First-principles data

compound; case; functional; remark; stable defect charge at EF − EV = 0, with EV that of Si0.75Ge0.25 [e]; stable charge state at the CBM of Si0.75Ge0.25 [e]
N on Si's site near the interface of pseudomorphic Si0.75Ge0.25 on Si(001); 0.3 Å into the Si0.75Ge0.25 from interface 1; HSE06; "one site in one model; shallow levels aren't counted"; 1; -1